Y6PdBr10 [P-1] | r2SCAN+rVV10 shifted to the HSE06 gap | principal refractive index at 589 nm (axis inclined 35° to c): 1.98 | index of refraction at 589 nm along a principal axis tilted 39° from a: 2.18 | refractive index at 589 nm for light polarized at 24° to b: 2.16
Ag2CO2Br2 [C2/m] | r2SCAN+rVV10 shifted to the HSE06 gap | n (E ∥ b, λ = 589 nm): 1.87 | principal refractive index at 589 nm (axis inclined 32° to c): 1.90 | index of refraction at 589 nm along a principal axis tilted 23° from a: 2.02
CdNiGe2O6 [C2/c] | r2SCAN+U shifted to the HSE06 gap | principal refractive index at 589 nm (axis inclined 33° to c): 1.91 | n (E ∥ b, λ = 589 nm): 1.93 | index of refraction at 589 nm along a principal axis tilted 46° from a: 1.95
Li2HgZrF8 [I-4] | r2SCAN shifted to the HSE06 gap | n_o(589 nm): 1.58 | index of refraction for c-polarized light (589 nm): 1.60
LiZn2Mn3O8 [C2/m] | r2SCAN+U shifted to the HSE06 gap | index of refraction at 589 nm along a principal axis tilted 26° from a: 2.29 | n (E ∥ b, λ = 589 nm): 2.45 | principal refractive index at 589 nm (axis inclined 59° to c): 2.47
Ruddlesden-Popper Ba2SnO4 [I4/mmm] | r2SCAN shifted to the HSE06 gap | n_o(589 nm): 1.97 | index of refraction for c-polarized light (589 nm): 2.01
RbBrCl4 [P-1] | r2SCAN+rVV10 shifted to the HSE06 gap | index of refraction at 589 nm along a principal axis tilted 52° from a: 1.58 | principal refractive index at 589 nm (axis inclined 37° to c): 2.31 | refractive index at 589 nm for light polarized at 24° to b: 2.58
vacancy-ordered double perovskite rubidium hexaiodotellurate(IV) [P4/mnc] | r2SCAN shifted to the HSE06 gap with spin–orbit coupling | n_o(589 nm): 3.72 | index of refraction for c-polarized light (589 nm): 3.41
CaSn5Se6 [C2/m] | r2SCAN+rVV10 shifted to the HSE06 gap | principal refractive index at 589 nm (axis inclined 6° to c): 4.77 | n (E ∥ b, λ = 589 nm): 4.89 | n (λ = 589 nm, E nearly ⊥ bc): 5.02
CsPb2GaF8 [P-1] | r2SCAN shifted to the HSE06 gap | index of refraction at 589 nm along a principal axis tilted 20° from a: 1.66 | refractive index at 589 nm for light polarized at 23° to b: 1.68 | 589 nm index of refraction with vibration direction nearly normal to (001): 1.70
barium hexafluoronickelate(IV) [R-3m] | r2SCAN+U shifted to the HSE06 gap | n_o(589 nm): 1.76 | index of refraction for c-polarized light (589 nm): 1.79
ZnTiSiO5 [Cc] | r2SCAN shifted to the HSE06 gap | index of refraction at 589 nm along a principal axis tilted 43° from a: 1.92 | n (E ∥ b, λ = 589 nm): 1.93 | principal refractive index at 589 nm (axis inclined 17° to c): 1.99
K2LiLuSb2 [Ibam] | r2SCAN+rVV10 shifted to the HSE06 gap | refractive index n_a at 589 nm: 3.00 | n (E ∥ b, λ = 589 nm): 2.82 | index of refraction for c-polarized light (589 nm): 3.19
SrNb(BO3)2 [P-1] | r2SCAN shifted to the HSE06 gap | 589 nm index of refraction with vibration direction nearly normal to (001): 1.80 | refractive index at 589 nm for light polarized at 11° to b: 2.03 | index of refraction at 589 nm along a principal axis tilted 39° from a: 2.26
Cs2CdNp3S8 [Cm] | r2SCAN+rVV10 shifted to the HSE06 gap | n(589 nm, E ⊥ ab): 2.09 | refractive index n_a at 589 nm: 2.44 | n (E ∥ b, λ = 589 nm): 2.45
DyMoO4F [P21/c] | r2SCAN shifted to the HSE06 gap | principal refractive index at 589 nm (axis inclined 27° to c): 1.96 | index of refraction at 589 nm along a principal axis tilted 51° from a: 2.01 | n (E ∥ b, λ = 589 nm): 2.03
RbK2OI [P4/mmm] | r2SCAN+rVV10 shifted to the HSE06 gap | n_o(589 nm): 1.81 | index of refraction for c-polarized light (589 nm): 1.87
BaEuCu2Te2F2 [P4mm] | r2SCAN shifted to the HSE06 gap | n_o(589 nm): 2.68 | index of refraction for c-polarized light (589 nm): 2.50
Ag2MgMnCl6 [R3] | r2SCAN+U shifted to the HSE06 gap | n_o(589 nm): 1.90 | index of refraction for c-polarized light (589 nm): 1.86
CmSeBr [P21/c] | r2SCAN+rVV10 shifted to the HSE06 gap | n (λ = 589 nm, E nearly ⊥ bc): 2.36 | principal refractive index at 589 nm (axis inclined 4° to c): 2.56 | n (E ∥ b, λ = 589 nm): 2.57
LiCa3RuO6 [R-3c] | r2SCAN shifted to the HSE06 gap | n_o(589 nm): 2.31 | index of refraction for c-polarized light (589 nm): 2.34
Rb4(O2)2Cl [P2/m] | r2SCAN+rVV10 shifted to the HSE06 gap | n (E ∥ b, λ = 589 nm): 1.50 | principal refractive index at 589 nm (axis inclined 6° to c): 1.55 | n (λ = 589 nm, E nearly ⊥ bc): 1.63
K2Ni(SeO4)2·6H2O [P21/c] | r2SCAN+U shifted to the HSE06 gap | n (λ = 589 nm, E nearly ⊥ bc): 1.57 | n (E ∥ b, λ = 589 nm): 1.57 | principal refractive index at 589 nm (axis inclined 4° to c): 1.58
SrAg(CO3)2 [C2/c] | r2SCAN shifted to the HSE06 gap | n(589 nm, E ⊥ ab): 0.70 | n (E ∥ b, λ = 589 nm): 1.67 | refractive index n_a at 589 nm: 2.06